Calculated properties

SnO in Pmn21 (+2.25% shear strain between [001] and [100]) was studied in PBE+D3(BJ), where its mean NN distance equals 2.154 Å, its minimum distance from O to its nearest neighbors equals 2.154 Å and its distance from oxygen to the furthest atom in its first coordination sphere equals 2.171 Å. BaZnCd2O4 in P4/mmm was studied in revPBE, where its density of states within about 0.2 eV of the Fermi energy equals 0.101 states/eV per atom. ScGe2SbTe5 in P3m1 was studied in PET-OMat-S (machine-learned potential) (remark: doubtful: it includes the strain energy of another functional's geometry), where its formation energy from the elements equals -0.40 eV atom⁻¹. Within GGA-PBE, CdInAlO4 in R3m (+2% uniaxial strain along [0001]) (remark: doubtful: the differences between the cells may be largely numerical noise or rounding) is found to have a directionally averaged hole effective mass (harmonic mean) of 2.736 mₑ.